With ωB97M-V/SMD//B3LYP-D4, we obtain for the third transition state in the aqueous cleavage of the Si-As bond of SiH2(OH)-AsH2 (a cluster model of arsenic-doped silicon) by water (helped by NH3) (3 further explicit waters, etchant at 1 mol/L, associative path; at this point: H transfer) an IAO atomic charge at the Si centre of 1.34 e and an IAO charge on the leaving As of -0.39 e.